First-principles data

KIn3As2Se2 (space group P-4m2, No. 115) was studied in PBEsol+D3(BJ) (remark: doubtful: it includes the strain energy of another functional's geometry), where its enthalpy of formation equals -0.42 eV atom⁻¹.
Within MS-B86bl, WAlGe (space group I4mm, No. 107) is found to have an enthalpy of formation of -0.07 eV atom⁻¹.
Au3Ag7 (space group C2/m, No. 12) was studied in DFT-PBEsol, where its enthalpy of formation equals -0.05 eV atom⁻¹.
Within DFT-r2SCAN, CaTaNbIr3 (space group I4/mmm, No. 139) (remark: doubtful: it includes the strain energy of another functional's geometry) is found to have an enthalpy of formation of -0.49 eV atom⁻¹.